Computed values

non-crystalline InGaZnO4, O atom (bonded to 1 In, 1 Ga and 1 Zn; 1.73 Å from the defect) at interstitial H (charge +1; as a hydroxyl; nearest metals Ga at 2.3 Å, In at 2.6 Å, Ga at 2.6 Å, Zn at 2.7 Å and Ga at 2.9 Å); LAK on r²SCAN geometries (remark: such values missed their lab check; a learned potential made the glass; the sign means little, as η is near 1); quadrupole coupling C_Q of ¹⁷O -3.71 MHz
amorphous SiO2 surface with 4.1 OH groups per nm², band of the antisymmetric Si-Cl stretch of Cl bonded to Si (mixed with the motion of the slab's own bonds; the higher in wavenumber of 2 such; one mode per cell) at the reacting site after the step O-H* + SiCl4 → O-SiCl3* + HCl, lateral cell size 1.5 nm²; r²SCAN+rVV10 (remark: such values missed their lab check in r2SCAN+rVV10; one small patch, and a learned potential made the glass; the product may have lower forms; less sure, as it couples to atoms that were held); harmonic wavenumber 632 cm-1; harmonic wavenumber with D in place of H 632 cm-1
Zr–N bond breaking by OH⁻(aq) in the Zr(OH)3-NHZr(OH)3 cluster model of an oxidized Zr nitride surface, explicit solvation by 3 extra waters, 1 molar etchant, hydrolytic mechanism; ωB97M-V/SMD//B3LYP-D4 (remark: this method missed its lab check; no saddle was found, so a constrained structure stands in for it; includes the metal's uptake of water; the metal may hold too few waters; forms with a further bridge, which can be much lower, were left out); electronic energy of the transition state relative to the separated reactants (Zr-N breaks) -192.7 kJ/mol
phenol adsorbed on Si(100)-(2×1), with one Cl on each dimer atom, coverage 0.85 per nm², intact; rev-vdW-DF2//r²SCAN+rVV10 (remark: not checked against measurements); adsorption energy (negative if bound) -0.31 eV
the gas-phase ion-pair formation e⁻ + SnMe2(iPr) → SnMe2⁻ + iPr⁺ + e⁻; B2GP-PLYP-D3(BJ)//ωB97X-D3(BJ) (remark: not checked against measurements); thermochemical threshold energy at 0 K 7.93 eV
Mo (Im-3m, No. 229), [001] step on the (110) surface, obtained from the unreconstructed stepped (320) surface with single-layer steps and 11.1 Å terraces; r²SCAN+rVV10 on rescaled PBEsol geometries (remark: such dipoles came out smaller than the few measured ones); step dipole moment per period (positive if it lowers the work function) 0.268 D
the aqueous conversion of [Co(C4H4O4)(H2O)5] (octahedral, quartet, ligand bound by 1 carboxyl O) to [Co(C4H4O4)(H2O)4] (octahedral, quartet, ligand bound by 2 carboxyl O), balanced by liquid water; ligand, in any protonation state: succinate; r²SCAN-D4/SMD//B3LYP-D4 with no outer waters (remark: not checked against measurements); standard Gibbs energy change at 25 °C 9.9 kJ/mol
gas-phase dissociative ionization e⁻ + Ti(NCO)(OMe)3 → Ti(NCO)(OMe)2 + OCH3⁺ (rearranged) + 2 e⁻; ωB97M-V//ωB97X-D3(BJ) (remark: not checked against measurements); thermochemical threshold energy at 0 K 11.03 eV
a-InGaZnO (In:Ga:Zn = 2:1:3) with one O atom replaced by F, O site with Zn–O = 1.89 Å and In–O = 2.05, 2.12 Å before defect formation; HSE06 (remark: a learned potential made the glass; not checked against measurements; one site in one model); reaction energy of filling the O vacancy (negative if favourable) (from ½F2, charge 0 when empty and +1 when filled, Fermi level at the conduction band minimum) -4.85 eV; reaction energy of filling the O vacancy (negative if favourable) (from ½F2, charge +2 when empty and +1 when filled, Fermi level at the conduction band minimum) -4.51 eV
orthorhombic (Pca2_1) ZrO2(001) ferroelectric capacitor with O-terminated RuO2(100) electrodes at zero bias, 8 cation planes thick, rutile RuO2 strained to fit the film, abrupt single-domain model, polarization counted from cubic fluorite, polarity named as it started; spin-polarized r²SCAN+rVV10 on geometries relaxed without spin (remark: the same calculation in HSE06 missed its lab check; the film's middle turned into the tetragonal phase; an electrode reconstructed; sensitive to spin); electron barrier (interface that the polarization points away from) 2.64 eV; electron barrier (interface that the polarization points toward) 2.70 eV; hole barrier (interface that the polarization points away from) 1.98 eV; hole barrier (interface that the polarization points toward) 1.93 eV
HfAl (Cmcm), Al vacancy; PBEsol + dilute-defect thermodynamics (remark: the same calculation in r2SCAN missed its lab check on diffusion in compounds); effective (Arrhenius) formation energy at 300 °C (stoichiometric crystal) 2.23 eV; effective (Arrhenius) formation energy at 300 °C (0.2 at.% excess Al) 2.81 eV; effective (Arrhenius) formation energy at 300 °C (0.2 at.% excess Hf) 1.64 eV
amorphous indium gallium oxide with an atomic In:Ga ratio of 1:2, In atom (bonded to 5 O; 3.50 Å from the defect) at an O vacancy holding two H (charge +2; as one H on metal and a hydroxyl; the missing O was bonded to 1 In and 2 Ga; nearest metals Ga at 1.8 Å, In at 2.1 Å, Ga at 2.2 Å, In at 3.3 Å and Ga at 3.6 Å); HSE06 on r²SCAN geometries (remark: such values missed their lab check, which had only other elements; a learned potential made the glass; the structure isn't a minimum in HSE06); quadrupole coupling C_Q of ¹¹⁵In -168 MHz
CrO2Cl2 + SiH4 → CrO2(SiH3)Cl + HCl (silylation, gas phase); ωB97M-V//ωB97X-D3(BJ) (remark: not checked against measurements; a lower saddle may exist); activation enthalpy at 298 K (from separated reactants, singlet path) 153.9 kJ/mol
aqueous cleavage of the Si-C bond of Si(OH)3-CH=CH2 (a cluster model of a low-k film, as made or after a plasma) by acid hydrolysis with H3O⁺, adduct-free direct pathway, 1 M etchant, 3 added explicit waters; PBE0-D3(BJ)/SMD//B3LYP-D4 (remark: this method missed its lab check; probably too high, as the hydronium must stay beside the bond); Gibbs energy barrier at 25 °C (largest rise from the reactants or any minimum reached first) 127.1 kJ/mol; log10 of the Eyring rate per bond in s⁻¹ (25 °C, 1 mol/L of etchant) -9.5
the gas-phase dissociative electron attachment e⁻ + NF2Br → NF2⁻ + Br; CCSD(T)//ωB97X-D3(BJ) (remark: not checked against measurements); thermochemical threshold energy at 0 K -0.07 eV
bixbyite In2O3, Ga-on-In substitution (Ga(In)), indium site of S6 point symmetry, uncharged, [defect] = 1 × 10²⁶ m⁻³; r²SCAN + T-matrix and Boltzmann transport (remark: this method missed its lab check); reduction of the lattice thermal conductivity at 300 K 2.9 %; added thermal resistivity at 300 K 2.2 m K/kW
interstitial H in amorphous In-Ga-Zn oxide (In:Ga:Zn = 4:2:3), 168-atom sample no. 5; DD-PBE0 (remark: a learned potential made the glass; not checked against measurements); transition level below conduction band (+1/-1, between each charge's most stable site, counting only the hydride at -1) -0.76 eV; transition level below conduction band (+1/-1, between each charge's most stable site) -0.52 eV
SiH(CH3)3 adsorbed on the Ir(111) surface precovered with 11.6 × 10^14 F atoms/cm², simulation cell of 1.03 nm² in the surface plane; rev-vdW-DF2 (remark: an adsorbed state may be short-lived); net Bader charge on the adsorbate 0.56 e; work function change on adsorption -1.75 eV; highest harmonic wavenumber of the adsorbate 3071 cm-1
monoclinic HfO2(-111) hydroxylated to 2.3 bridged and 2.3 terminal OH groups/nm², surface Hf atom (bonded to 7 O; 1.6 Å below the adsorbate-free surface's top heavy atom) beside intact adsorbed NMe3, surface coverage 0.76 nm⁻²; r²SCAN+rVV10; shortest bond length Hf-O 2.10 Å; longest bond length Hf-O 2.30 Å
vapor-phase conversion of MoOCl3 and CH3 into MoOCl2 and CH3Cl by an abstraction mechanism; CCSD(T)//ωB97X-D3(BJ) (remark: the same calculation in ωB97M-V missed its lab check on transition metals' reaction enthalpies); reaction enthalpy at 298 K -28.4 kJ/mol
reaction ClF4(g) + e⁻ → ClF3⁺(g) + F(g) + 2e⁻; B2GP-PLYP-D3(BJ)//ωB97X-D3(BJ) (remark: not checked against measurements); thermochemical threshold energy at 0 K 12.98 eV
clean (111) facet of Cu, (cyclopentadienyl)tris(dimethylamido)hafnium adsorbed on a full inhibitor layer of 1,3-dimethylimidazol-2-ylidene (bound by IMe → C5H7N2* + ½ H2; 3.4 per nm²), lateral cell area: 1.48 nm²; transition-state theory on rev-vdW-DF2//r²SCAN+rVV10 (remark: not checked against measurements; with estimated vibrations); log10 of the rate constant of molecular desorption in s⁻¹ (150 °C) 12.1
YHg (Pm-3m), r2SCAN structure; LAK; product ρλ of resistivity and mean free path (constant mean free path) 12.5 ×10⁻¹⁶ Ω m²
reaction TaCp(CO)2* → Ta(CO)2* + (Cp)* on Al-terminated Al3Ta(110); harmonic transition-state theory on rev-vdW-DF2 (remark: this method missed its lab check on barriers; a much lower path may exist; DFT didn't follow the whole path); log10 of the forward rate constant in s⁻¹ (200 °C) -5.0; log10 of the forward rate constant in s⁻¹ (300 °C) -1.5; log10 of the forward rate constant in s⁻¹ (400 °C) 1.0; log10 of the backward rate constant in s⁻¹ (300 °C, per site at unit coverages) 6.3
clean Co(0001) single-crystal surface, ordered monolayer of the carboxylic acid C7H6O2 (R-COOH → RCOO* + ½ H2, R = phenyl), molecular coverage 4.76 nm⁻², 2 per periodic cell; rev-vdW-DF2 (remark: this kind of calculation missed its lab check; such tilts were far too large); mean tilt of the tails from the surface normal 1 degrees
monoclinic HfO2 (P21/c) alloyed with Sc and Nb at 3.12% and 3.12% of the metal sites, respectively, σ = 0, single SQS configuration, Hf30ScNbO64; LDA (remark: not checked against measurements); shortest edge of the pseudocubic cell 5.043 Å; middle edge of the pseudocubic cell 5.136 Å; longest edge of the pseudocubic cell 5.209 Å
unpassivated NiO(100) surface, etch step *Ni + *OH + HCl(g) → *Ni-Cl + H2O(g) (HCl turning OH into H2O; once the site has reacted with 1 HCl), lateral cell area of 1.38 nm²; r²SCAN+rVV10 (remark: no Hubbard U); Ni-Cl distance at the transition state (a bond that the reaction forms) 2.41 Å; O-H distance at the transition state (a bond that the reaction forms) 1.31 Å; Cl-H distance at the transition state (a bond that the reaction breaks) 1.49 Å; O-Ni distance at the transition state (a bond that the reaction breaks, shortest of 3) 2.22 Å; O-Ni distance at the transition state (a bond that the reaction breaks, longest of 3) 2.29 Å; lower bound on the transition state's imaginary frequency 504 cm-1
vapor-phase conversion of TaBr5 and SiCl3 into TaBr4 and SiBrCl3 by an abstraction mechanism; PBE0-D3(BJ)//ωB97X-D3(BJ) (remark: the same calculation in ωB97M-V missed its lab check on transition metals' reaction enthalpies; strong spin-orbit coupling is left out); reaction enthalpy at 298 K -103.5 kJ/mol
amorphous phase of In-Ga-Zn-O with 10:1:1 cation stoichiometry, In atom (with a share of the trapped electrons; neighbours O at 2.08, 2.13, 2.20 and 2.24 Å; nearest metal Zn at 2.85 Å; 2.09 Å from the defect) at an O vacancy (charge 0; the missing O was bonded to 3 In; nearest metals In at 2.0 Å, In at 2.1 Å, In at 2.3 Å, In at 2.9 Å and Zn at 3.2 Å); r²SCAN ΔSCF (remark: not checked against measurements; a learned potential made the glass; it may ionize in a larger cell); core-level In 3d binding-energy shift (relative to its element's mean in the defect-free film) -0.16 eV
gas-phase dissociative electron attachment e⁻ + CoCp(CO)2 → Co(CO)2⁻ + Cp; B2GP-PLYP-D3(BJ)//ωB97X-D3(BJ) (remark: not checked against measurements; the double hybrid and the other functionals disagree; a ground state's spin is unsure); thermochemical threshold energy at 0 K 4.29 eV
AbC BcA stacking configuration of parallel bilayer PtS2, anion positions in capital letters, lowest atomic plane first; LDA (remark: not checked against measurements); valence band maximum relative to the vacuum above -6.034 eV; conduction band minimum relative to the vacuum above -4.941 eV
a shorted capacitor of wurtzite Al0.67Sc0.33N (0001) between Pt(111) electrodes, 8 cation planes thick, ordered alloy with zigzag chains of the rarer cation, fcc Pt strained to fit the film, abrupt single-domain model, with 1/3 N removed for each outermost cation at its top interface, at the bottom electrode; RPBE on r²SCAN+rVV10 geometries (remark: the same calculation in r2SCAN+rVV10 missed its lab check; a band edge may be pinned at the Fermi level; includes any change in the interface's bonding); change in the electron barrier on polarization switching (pointing away from the electrode minus toward it) -0.55 eV